We ran DFT (r2SCAN) on As_Hf in monoclinic HfO₂ in P2₁/c (net spin 1 μB at charge -2 and 0 μB at charge -3) (remark: one charge is never the lowest (negative U); the same atoms are lower as another defect; the host also self-traps holes; such values missed their lab check) and found that its emission FWHM at 0 K for hole capture in charge state -3 is 0.48 eV.
When Hg_Si in 4H-SiC (on the hexagonal site of Si, net spin 3 μB at charge +1 and 2 μB at charge 0) is calculated with HISS (remark: such values missed their lab check), the spectral width of the emission at T = 0 K (e⁻ capture, initial q = +1) is 0.33 eV and the emission FWHM at 0 K for hole capture in charge state 0 is 0.31 eV.
When Yᵢ in Si (net spin 1 μB at charge +2 and 2 μB at charge +1) is calculated with DD-r2SCAN (remark: the spin is unsure; such values missed their lab check), the spectral width of the emission at T = 0 K (e⁻ capture, initial q = +2) is 0.09 eV and the emission FWHM at 0 K for hole capture in charge state +1 is 0.10 eV.
When a Si_N-v_N pair in β-Si₃N₄ (on the N site with 3 Si neighbours at a mean 1.74 Å and the N site with 3 Si neighbours at a mean 1.74 Å, net spin 0 μB at charge -2 and 1 μB at charge -3) is calculated with DFT (r2SCAN) (remark: such values missed their lab check), the emission FWHM at 0 K for hole capture in charge state -3 is 0.54 eV.